Within DFT (PBE), TiNbVSn (Pmmm) is found to have a D$_{calc}$ of 7.37 g/cm³, a ΔE vs. competing phases of 89 meV atom⁻¹, an atomization energy per atom of 5.34 eV per atom and an electronic DOS g(E$_{F}$) of 1.48 per eV per atom.

Within r2SCAN meta-GGA, KLiS (P6$_{3}$/mmc) is found to have a D$_{calc}$ of 1.90 g/cm³, a ΔE vs. competing phases of 51 meV atom⁻¹ and an atomization energy per atom of 3.17 eV per atom.

K3LaSb2 (I-42d) was studied in r2SCAN+rVV10, where its D$_{calc}$ equals 3.26 g/cm³ and its atomization energy per atom equals 2.88 eV per atom.

Within DFT (PBE), Cs4RbPtAu3 (P63/mmc) is found to have a D$_{calc}$ of 5.41 g/cm³, a ΔE vs. competing phases of 50 meV atom⁻¹ and an atomization energy per atom of 2.22 eV per atom.

In experiments on SrPbO3 (perovskite, Pnma), the density is 7.828 g/cm³ (from unit-cell volume). SrPbO3 (R-3) was studied in r2SCAN meta-GGA, where its D$_{calc}$ equals 7.15 g/cm³, its ΔE vs. competing phases equals 27 meV atom⁻¹ and its atomization energy per atom equals 4.53 eV per atom.

Within DFT (PBE), HoIr$_{2}$Si (I4$_{1}$/amd) is found to have a D$_{calc}$ of 13.35 g/cm³, a ΔE vs. competing phases of -36 meV atom⁻¹ and an electronic DOS g(E$_{F}$) of 0.37 per eV per atom.

Within r2SCAN meta-GGA, ZrMn$_{6}$Ge$_{5}$Si (P$\bar{6}$m2) is found to have a D$_{calc}$ of 7.45 g/cm³, a ΔE vs. competing phases of 7 meV atom⁻¹, an atomization energy per atom of 4.10 eV per atom and an electronic DOS g(E$_{F}$) of 0.26 per eV per atom.

YCo$_{3}$Zn$_{2}$ (P6/mmm) was studied in r2SCAN meta-GGA, where its D$_{calc}$ equals 7.46 g/cm³, its ΔE vs. competing phases equals 56 meV atom⁻¹, its atomization energy per atom equals 3.71 eV per atom and its electronic DOS g(E$_{F}$) equals 0.34 per eV per atom.

Ga$_{2}$Si$_{4}$O$_{11}$ (P1) was studied in r2SCAN+rVV10, where its D$_{calc}$ equals 3.19 g/cm³ and its atomization energy per atom equals 6.05 eV per atom.

Within r2SCAN+rVV10, CmBO$_{3}$ (P2$_{1}$2$_{1}$2$_{1}$) is found to have a D$_{calc}$ of 9.34 g/cm³ and an atomization energy per atom of 6.98 eV per atom.

LuMgBC2 (P4/nmm) was studied in r2SCAN meta-GGA, where its D$_{calc}$ equals 5.61 g/cm³, its ΔE vs. competing phases equals 121 meV atom⁻¹, its atomization energy per atom equals 5.76 eV per atom and its electronic DOS g(E$_{F}$) equals 0.02 per eV per atom.

Within r2SCAN meta-GGA, Rb$_{2}$Ag$_{2}$Ni(CN)$_{4}$ (C2/m) is found to have a D$_{calc}$ of 3.70 g/cm³, a ΔE vs. competing phases of 245 meV atom⁻¹ and an atomization energy per atom of 4.71 eV per atom.

BePt(CN)$_{2}$ (R3m) was studied in r2SCAN meta-GGA, where its D$_{calc}$ equals 6.69 g/cm³, its ΔE vs. competing phases equals 325 meV atom⁻¹ and its atomization energy per atom equals 5.79 eV per atom.

cubic double perovskite Sr$_{2}$CrTaO$_{6}$ was studied in r2SCAN+U, where its D$_{calc}$ equals 6.81 g/cm³ and its ΔE vs. competing phases equals -70 meV atom⁻¹.

In experiments on TiO (NaCl structure, Fm-3m), the density is 4.93 g/cm³ (about 16% of lattice sites vacant). In experiments on TiO (phase not stated), the cohesive energy is 1238.8 kJ/mol (atomisation enthalpy at 298 K). titanium monoxide (P$\bar{6}$2m) was studied in r2SCAN meta-GGA, where its D$_{calc}$ equals 5.17 g/cm³, its ΔE vs. competing phases equals -85 meV atom⁻¹, its atomization energy per atom equals 6.57 eV per atom and its electronic DOS g(E$_{F}$) equals 0.09 per eV per atom.

Within r2SCAN+U, CeNpO4 (Fd-3m) is found to have a D$_{calc}$ of 9.14 g/cm³ and a ΔE vs. competing phases of 1 meV atom⁻¹.

Within r2SCAN+U+rVV10, La$_{2}$VMoO$_{6}$ (P2$_{1}$/c) is found to have a D$_{calc}$ of 6.80 g/cm³ and a ΔE vs. competing phases of 9 meV atom⁻¹.

La2Ni9Sb (Cmmm) was studied in r2SCAN meta-GGA, where its D$_{calc}$ equals 8.65 g/cm³, its ΔE vs. competing phases equals 70 meV atom⁻¹, its atomization energy per atom equals 4.66 eV per atom and its electronic DOS g(E$_{F}$) equals 0.65 per eV per atom.

BaSrO2 (P4/mmm) was studied in r2SCAN meta-GGA, where its D$_{calc}$ equals 5.51 g/cm³, its ΔE vs. competing phases equals 28 meV atom⁻¹ and its atomization energy per atom equals 5.22 eV per atom.

Within r2SCAN+rVV10, Cs$_{2}$Pt$_{3}$S$_{4}$ (Fmmm) is found to have a D$_{calc}$ of 6.90 g/cm³, a ΔE vs. competing phases of -18 meV atom⁻¹ and an atomization energy per atom of 4.46 eV per atom.

Bi$_{8}$B$_{27}$O$_{36}$F$_{9}$ (P1) (no spin) was studied in r2SCAN+rVV10, where its D$_{calc}$ equals 4.23 g/cm³.

BiMnNbO$_{6}$ (P312) was studied in r2SCAN meta-GGA, where its D$_{calc}$ equals 6.65 g/cm³, its ΔE vs. competing phases equals 22 meV atom⁻¹ and its atomization energy per atom equals 5.40 eV per atom.

Experimentally, BaClF (P4/nmm) has a density of 4.51 g/cm³ (tetragonal, 291 K). zhangpeishanite (barium fluorochloride) was studied in r2SCAN+rVV10, where its D$_{calc}$ equals 4.63 g/cm³, its ΔE vs. competing phases equals -59 meV atom⁻¹ and its atomization energy per atom equals 5.18 eV per atom.

Ru$_{2}$SiP (Pmn2$_{1}$) was studied in r2SCAN meta-GGA, where its D$_{calc}$ equals 8.17 g/cm³, its ΔE vs. competing phases equals -12 meV atom⁻¹, its atomization energy per atom equals 5.82 eV per atom and its electronic DOS g(E$_{F}$) equals 0.31 per eV per atom.